phonons at Γ and the response to a field (r2SCAN+rVV10) predicts that rhombohedral ordered ZnSe₀.₇₅S₀.₂₅ in R3m, rhombohedral has a static permittivity, as AMSET was given it of 9.1 and a polar phonon's effective energy of 34 meV. phonons at Γ and the response to a field (r2SCAN) predicts that tetragonal ordered Mg₀.₅Hg₀.₅Te in I4̄2d, tetragonal (temperature: 900, bands: hse06, carriers: electrons, doping: 19) has a static permittivity, as AMSET was given it of 13.2 and a polar phonon's effective energy of 13 meV.